{"formula": "WMoGeSi3", "sg": "Amm2", "case": "(010) surface, 9.1 Å film", "xc": "PET-OMat-S (machine-learned potential)", "surface energy [J/m²]": 1.83}
{"formula": "KAuS", "sg": "Cmcm", "case": "(100) surface plane, film thickness 15.7 Å", "xc": "r2SCAN", "surface energy [J/m²]": 0.23}
{"formula": "corundum-type In2O3", "sg": "R-3c", "case": "(0001) surface, 9.7 Å film", "xc": "LDA", "surface energy [J/m²]": 1.45}
{"formula": "PtCu", "sg": "R-3m", "case": "(10-11) surface plane, film thickness 6.9 Å", "xc": "LDA", "surface energy [J/m²]": 2.24}
{"formula": "NbC", "sg": "P63/mmc", "case": "(10-10) surface, 5.4 Å film", "xc": "MACE-MPA-0 (machine-learned potential)", "surface energy [J/m²]": 2.34, "experiment": "NbC (Fm-3m): mean surface energy = 2.35 J/m²"}
{"formula": "W5Mo", "sg": "Cmmm", "case": "(010) surface plane, film thickness 9.0 Å", "xc": "LDA", "remark": "doubtful: it includes the strain energy of another functional's geometry", "surface energy [J/m²]": 3.73}
{"formula": "SnO2", "sg": "P3221", "case": "(0001) surface plane, film thickness 6.3 Å", "xc": "PBE", "remark": "doubtful: it includes the strain energy of another functional's geometry", "surface energy [J/m²]": 0.99}
{"formula": "CuIn2", "sg": "C2/m", "case": "(010) surface plane, film thickness 8.6 Å", "xc": "optB86b-vdW", "remark": "doubtful: it includes the strain energy of another functional's geometry", "surface energy [J/m²]": 0.66}
{"formula": "Zr2Ir", "sg": "I4/mcm", "case": "(101) surface, 6.4 Å film", "xc": "PET-MAD-S 1.6 (machine-learned potential)", "surface energy [J/m²]": 1.97}
{"formula": "LiSbTe2", "sg": "P-3m1", "case": "(10-10) surface plane, film thickness 7.4 Å", "xc": "PBEsol", "surface energy [J/m²]": 0.31}
{"formula": "ilmenite-type MgSnO3", "sg": "R-3", "case": "(0001) surface, 18.8 Å film", "xc": "PBEsol", "surface energy [J/m²]": 0.98}
{"formula": "CdHgSe2", "sg": "P3m1", "case": "(11-20) surface, 6.5 Å film", "xc": "PBEsol", "surface energy [J/m²]": 0.25}
{"formula": "InGaN2", "sg": "P3m1", "case": "(11-20) surface plane, film thickness 10.1 Å", "xc": "PBEsol", "surface energy [J/m²]": 1.36}
{"formula": "Co", "sg": "Fm-3m", "case": "(110) surface plane, film thickness 8.6 Å", "xc": "MEAM (force field)", "surface energy [J/m²]": 2.25, "experiment": "Co (Fm-3m): mean surface energy = 1.95 J/m² (solid-vapour, near melting point)"}
{"formula": "Zn5S2Te3", "sg": "R3m", "case": "(11-20) surface plane, film thickness 6.1 Å", "xc": "LDA", "remark": "doubtful: it includes the strain energy of another functional's geometry", "surface energy [J/m²]": 0.41}
{"formula": "chalcopyrite-type LiPN2", "case": "(110) surface plane, film thickness 9.7 Å", "xc": "r2SCAN", "remark": "doubtful: it includes the strain energy of another functional's geometry", "surface energy [J/m²]": 2.07}
{"formula": "WGeSi", "sg": "C2/m", "case": "(001) surface plane, film thickness 6.1 Å", "xc": "PET-MAD-S 1.6 (machine-learned potential)", "surface energy [J/m²]": 1.37}
{"formula": "SrPtAs", "sg": "P63/mmc", "case": "(11-20) surface plane, film thickness 6.4 Å", "xc": "LDA", "remark": "doubtful: it includes the strain energy of another functional's geometry", "surface energy [J/m²]": 1.16}
{"formula": "Ga3Sc2AlN6", "sg": "P31m", "case": "(10-10) surface plane, film thickness 14.8 Å", "xc": "PBEsol", "surface energy [J/m²]": 1.55}
{"formula": "P2-NaCoO2", "sg": "P63/mmc", "case": "(11-20) surface, 4.4 Å film", "xc": "PBE", "surface energy [J/m²]": 1.42}
{"formula": "TiPdGe", "sg": "P-62m", "case": "(10-10) surface, 3.8 Å film", "xc": "PBE", "remark": "doubtful: it includes the strain energy of another functional's geometry", "surface energy [J/m²]": 1.58}
{"formula": "Fe", "sg": "Fm-3m", "case": "(001) surface plane, film thickness 3.4 Å", "xc": "PET-OMat-S (machine-learned potential)", "surface energy [J/m²]": 2.37, "experiment": "Fe (phase not stated): mean surface energy = 2 J/m² (at elevated temperature)"}
{"formula": "Mg3SSeTe", "sg": "Imm2", "case": "(100) surface, 10.7 Å film", "xc": "PBE+D3(BJ)", "remark": "doubtful: it includes the strain energy of another functional's geometry", "surface energy [J/m²]": 0.62}
{"formula": "hcp Ag", "case": "(11-20) surface plane, film thickness 5.7 Å", "xc": "PBEsol", "surface energy [J/m²]": 1.18, "experiment": "Ag (Fm-3m): mean surface energy = 1.14 J/m² (crystal-vapor)"}